{"compound": "aqueous [Pb(NH2OH)(H2O)5]²⁺", "system": "distorted pentagonal pyramidal, singlet, ligand bound by 1 O on N, protonated at amine N; ligand, in any protonation state: hydroxylamine", "method": "ωB97M-V/SMD//B3LYP-D4 with no outer waters", "Wiberg bond order from Pb to the ligand's O on N": 0.42, "WBI_min(Pb–OH2)": 0.13, "highest Wiberg bond index (WBI) between Pb and a coordinated water molecule": 0.20}
{"compound": "fluorine-covered rutile TiO2(110) slab with 5.2 atop and 5.2 bridge-site F atoms per nm²", "system": "etch step *TiF2 + HCl(g) → *TiF2-Cl + H (on 1 O) (HCl splitting its H-Cl bond), site containing one Ti center with initial ligands O (1.86, 1.90, 1.90, 2.02 Å) and F (1.97, 1.97 Å), 1.15 nm² slab cell", "method": "r2SCAN+rVV10", "remark": "sensitive to the slab's thickness; the surface is metastable, as it has a lower form", "zero-point correction to the activation barrier from the adsorbed state [eV]": 0.00, "change in zero-point energy from the separated reactants to the transition state [eV]": 0.03, "zero-point correction to the adsorption energy before reaction [eV]": 0.03}
{"compound": "EtNH2 adsorbed on bare CoSi2(111), ending in a Si-Co-Si trilayer", "system": "not dissociated, surface concentration 0.91E14 cm-2", "method": "rev-vdW-DF2", "remark": "not checked against measurements", "adsorption energy E_ads (negative = exothermic) [eV]": -1.31}
{"compound": "Si27C18O45H54 model of porous organosilicate glass (SiCOH) with two methyls for every three silicon atoms", "system": "one CO molecule, most stable location in one simulation box, center-to-nearest-atom distance in undisturbed glass: 3.03 Å, shortest contact: O···H 2.77 Å", "method": "r2SCAN on r2SCAN+rVV10 geometries", "remark": "not checked against measurements; the glass is a bond-switching model", "ΔE_sol (free gas → dissolved state, negative if exothermic) [eV]": -0.12}
{"compound": "Pca2₁ ZrO2 with 12.5% Sc on cation sites, compensated by vacancies on 3.12% of O sites", "system": "no applied stress, one quasirandom Zr28Sc4O62 supercell, single-domain homogeneous reversal, Pbcm-mediated, O crossing from one side of the cation planes to the other", "method": "r2SCAN+rVV10", "remark": "not checked against measurements; the polar phase is strongly distorted", "polarization reversal barrier [meV per formula unit]": 166.3, "energy of the polarization-reversed state with respect to the starting state, for a fixed dopant arrangement [meV per formula unit]": 12.8, "spontaneous polarization P_s (half the switched charge along c) [μC cm⁻²]": 75.2}
{"compound": "unsupported 5-cation-layer (111) slab cleaved from ferroelectric o-HfO2 (Pca21)", "system": "polar c axis, 2 NH substituting for O per face in a 45 Å² surface cell", "method": "one-shot HSE06 on r2SCAN+rVV10 orbitals and geometries", "remark": "not checked against measurements", "bulk energy of the parent phase with respect to monoclinic P21/c bulk [meV per cation]": 71.9}
{"compound": "(001) silicon with HfO2 over a nitrogen-containing SiO2 interlayer", "system": "Si atom (bonded to 4 O at 1.59 to 1.67 Å; 1.9 Å into the amorphous SiO2 from the SiO2/HfO2 interface nearest the channel's upper face) in a stack", "method": "hybrid DFT (HSE06)", "remark": "one small model of the interface", "IAO-derived net atomic charge q(Si) in the ground state [e]": 1.77}
{"compound": "CH3 adsorbed on Ru(0001) precovered with 1.3 (EtCp) per nm²", "system": "1.59 nm² cell", "method": "optB88-vdW//rev-vdW-DF2", "remark": "the same calculation in rev-vdW-DF2 missed its lab check on clean surfaces; the clean surface's cell may differ in width", "coverage-induced change in adsorption energy from the clean surface (positive if weaker) [eV]": 0.14}
{"compound": "InGaZnO4 with an amorphous structure", "system": "O atom (neighbours Ga at 1.86 Å (which has 4 O), Zn at 1.97 Å (3 O), In at 2.06 Å (5 O); 2.23 Å from the defect) at an O vacancy (charge 0; the missing O was bonded to 2 Ga and 1 Zn; nearest metals In at 2.1 Å, Zn at 2.1 Å, Ga at 2.2 Å, Ga at 2.9 Å and In at 3.2 Å)", "method": "r2SCAN ΔSCF", "remark": "not checked against measurements; a learned potential made the glass", "O 1s XPS binding energy shift vs. the mean over O atoms in the defect-free film [eV]": 0.13}
{"compound": "HfNiSi", "space_group": "Pnma", "system": "relaxed using the r2SCAN functional, b the shortest axis and c the longest", "method": "HSE06 + Boltzmann transport with a constant mean free path", "remark": "the same calculation in r2SCAN missed its lab check; its Fermi surface is small, so slight doping could change this greatly; a component's sign depends on the scattering that is assumed", "295 K ordinary Hall coeff. (low field, B along a, − for electrons, + for holes) [×10⁻¹⁰ m³/C]": -293, "weak-field ordinary Hall coefficient at 295 K with the magnetic field along the b axis [×10⁻¹⁰ m³/C]": 60.2, "ordinary weak-field Hall coefficient at 295 K with the field along the c axis (negative for electron-like carriers) [×10⁻¹⁰ m³/C]": 89.9, "low-field ordinary Hall constant at 295 K, averaged over field directions (positive if hole-like) [×10⁻¹⁰ m³/C]": -47.5}
{"compound": "gas-phase ion-pair formation e⁻ + RhCp(CO)(PH3) → RhCp(PH3)⁻ + CO⁺ + e⁻", "method": "B2GP-PLYP-D3(BJ)//ωB97X-D3(BJ)", "remark": "not checked against measurements", "minimum energy thermochemically required for the reaction at 0 K [eV]": 15.71}
{"compound": "In-doped SiGe (F-43m, 8.7×10²⁰ cm⁻³, 3.7% of Ge sites substituted)", "system": "ordered alloy, periodically repeated neutral dopants, lattice constants fixed at the undoped r2SCAN values, no SOC", "method": "LAK on r2SCAN geometries", "remark": "not checked against measurements; the Fermi level is uncertain", "hole Fermi energy measured down from the top of the valence band [eV]": 0.315, "CBM position above E_F [eV]": 1.250}
{"compound": "Mo(110) with 0.9 Cl per nm² on its terrace", "system": "etch step *MoOCl3 + *Cl → MoOCl4(g) (the Mo is an adatom, and takes Cl from the terrace), 1.12 nm² cell", "method": "rev-vdW-DF2//r2SCAN+rVV10", "remark": "not checked against measurements", "ΔE_rxn including desorption of the products [eV]": 7.07, "energy of reaction forming the adsorbed product, lowest-energy structure found [eV]": 0.99, "energy to desorb the gaseous product from its lowest-energy adsorbed form found [eV]": 6.07}
{"compound": "amorphous SiO2 with 4.1 OH/nm²", "system": "reaction O-H* + HfCl4 → O-HfCl3* + HCl at a full inhibitor layer of methanesulfonic acid (bound by MeSO3H + OH* → CH3SO3* + H2O; 3.4 per nm²), slab cell with a surface area of 1.45 nm²", "method": "r2SCAN+rVV10", "remark": "one patch of a glass that a learned potential made; the slab has a lower form", "transition-state H–Cl distance (reacting atoms) [Å]": 1.32, "transition-state Hf–O distance (reacting atoms) [Å]": 2.16, "transition-state O–H distance (reacting atoms) [Å]": 1.76, "transition-state Hf–Cl distance (reacting atoms) [Å]": 2.80}
{"compound": "gas-phase dissociation Sn(O)Me2 → Sn(O)Me + CH3", "method": "ωB97M-V//ωB97X-D3(BJ)", "remark": "not checked against measurements", "BDE at 0 K [eV]": 2.31}
{"compound": "interstitial F in amorphous In-Ga-Zn oxide (In:Ga:Zn = 3:2:1)", "system": "mean over 3 sites with 2 In + 1 Ga around the defect's anion, Fermi level at the conduction band minimum, against ½F2", "method": "hybrid DFT (HSE06)", "remark": "a learned potential made the glass; not checked against measurements", "ΔE_f (charge -1) [eV]": -2.78}